Calculated properties

marokite (CaMn$_2$O$_4$) by time-dependent r²SCAN → position of the main maximum of −Im(1/ε) in TD-DFT 36.4 eV
ZrFeSi [Pnma] by time-dependent r²SCAN → position of the main maximum of −Im(1/ε) in TD-DFT 19.4 eV
MgCr2Nb2S8 [Imm2] by time-dependent r²SCAN → position of the main maximum of −Im(1/ε) in TD-DFT 21.5 eV
GaMo$_4$Se$_4$S$_4$ [F$\bar{4}$3m] by time-dependent r²SCAN → position of the main maximum of −Im(1/ε) in TD-DFT 22.1 eV
V$_2$Si$_2$O$_7$ [P$\bar{1}$] by time-dependent r²SCAN → position of the main maximum of −Im(1/ε) in TD-DFT 26.2 eV
Y$_4$C$_2$Cl$_5$ [Immm] by time-dependent r²SCAN → position of the main maximum of −Im(1/ε) in TD-DFT 20.2 eV
Li$_2$FeSiS$_4$ [Pmn2$_1$] by time-dependent r²SCAN → position of the main maximum of −Im(1/ε) in TD-DFT 18.9 eV
Rb$_2$Ce$_2$S$_5$ [Cmce] by time-dependent r²SCAN → position of the main maximum of −Im(1/ε) in TD-DFT 27.0 eV
scandium hexaboride (ScB$_6$) [Pm$\bar{3}$m] by time-dependent r²SCAN → position of the main maximum of −Im(1/ε) in TD-DFT 21.5 eV
HfMoP [P-62m] by time-dependent r²SCAN → position of the main maximum of −Im(1/ε) in TD-DFT 22.3 eV
V5GaC2 [Immm] by time-dependent LDA → position of the main maximum of −Im(1/ε) in TD-DFT 22.5 eV